When the gas-phase dissociative electron attachment e⁻ + MgCp(tBu) → Mg(tBu) + Cp⁻ is calculated with PBE0-D3(BJ)//ωB97X-D3(BJ) (remark: not checked against measurements), the 0 K thermochemical threshold energy is 1.67 eV.

We ran B2GP-PLYP-D3(BJ)//ωB97X-D3(BJ) on the gas-phase dissociative electron attachment e⁻ + Sb(SMe)3 → Sb(SMe)2⁻ + SMe (remark: not checked against measurements) and found that its 0 K thermochemical threshold energy is 0.69 eV.